amorphous InGaZnO4, Ga atom (bonded to 6 O; 3.91 Å from the defect) at an O vacancy holding one H (charge +1; as H on metal; the missing O was bonded to 3 In and 1 Ga; nearest metals In at 1.9 Å, In at 2.1 Å, Ga at 2.4 Å, In at 2.4 Å and Ga at 3.3 Å)
functional: r2SCAN
remark: not checked against measurements; a learned potential made the glass; includes a lasting rearrangement of the glass; without the cell's charged background, about 0.2 eV higher per unit of positive charge; with the core hole its sign may differ
Ga 1s BE shift (initial state only) vs. mean Ga BE of the defect-free film: -0.05 eV
initial-state Ga 1s core-level binding energy shift relative to the same atom in the defect-free structure: 0.40 eV

interstitial H near the Al₂O₃/Si(001) interface, 1.5 Å into the amorphous Al2O3 from interface 2, the lower (001) face of Si against Al2O3, bonded to 1 O at charge +1, bonded to 1 Si at charge -1
functional: HSE06
remark: one site in one model; its depth differs with its charge
total spin moment in charge state -1: 0.00 μB
shortest interatomic distance from the H atom to a bonded neighbour, Si, charge state -1: 1.536 Å
intrinsic atomic orbital (IAO) partial charge of H in charge state -1: -0.20 e

clean W(110) surface, MoO2Cl2 adsorbed on a full inhibitor layer of aniline (bound by aniline → C6H6N* + ½ H2; 2.0 per nm²), 1.48 nm² cell
functional: r2SCAN+rVV10
remark: not checked against measurements
adsorption energy for molecular (undissociated) adsorption, negative if favorable: -4.58 eV

charge-compensated Gd/Ga co-doped polar orthorhombic Hf₀.₅Zr₀.₅O₂ (Pca2_1) with Gd on 3.12% and Ga on 3.12% of cation sites and vacancies on 1.56% of O sites, stress-free, one quasi-random Hf15Zr15GdGaO63 cell
functional: r2SCAN+rVV10
average clamped static dielectric constant: 24.0
ε_a at fixed strain (static, long axis): 20.4
ε_b at fixed strain (static): 24.9
static dielectric constant along the polar c axis at fixed strain: 26.7

beta-Ga₂O₃, Ag incorporated on the Ga sublattice (Ag_Ga), on the Ga site with 6 O neighbours at a mean 2.00 Å, net spin 2 μB at charge 0 and 1 μB at charge -1
functional: HISS
remark: this method missed its lab check
(0/−1) level relative to the valence band maximum: 2.66 eV
(0/−1) level's depth below the conduction band minimum: 2.73 eV

gaseous GeH3(NHtBu), name: (tert-butylamino)germane
functional: binary-encounter-Bethe (BEB) theory on Hartree-Fock orbitals with an ωB97M-V threshold
remark: not checked against measurements
Maxwell-averaged electron ionisation rate coefficient ⟨σv⟩ at T_e = 2 eV: 4e-16 m³/s
Maxwell-averaged electron ionisation rate coefficient ⟨σv⟩ at T_e = 3 eV: 3.1e-15 m³/s
Maxwell-averaged electron ionisation rate coefficient ⟨σv⟩ at T_e = 5 eV: 2.1e-14 m³/s
Maxwell-averaged electron ionisation rate coefficient ⟨σv⟩ at T_e = 10 eV: 1.1e-13 m³/s

triclinic HfO₄Zr (space group P1̄), interstitial Al (Alᵢ), an ordered alloy
functional: DD-RSH-CAM
remark: this charge state isn't settled
d_min(Al–O), q = +3: 1.76 Å
d_min(Al–O), q = +1: 1.75 Å

charge-compensated La/Y co-doped polar orthorhombic Hf₀.₅Zr₀.₅O₂ (Pca2_1) with La on 3.12% and Y on 3.12% of cation sites and vacancies on 1.56% of O sites, stress-free, one quasi-random Hf15Zr15LaYO63 cell
functional: HSE06
remark: not checked against measurements
unit-cell edge length a: 5.274 Å
b-axis lattice parameter: 5.064 Å
c: 5.106 Å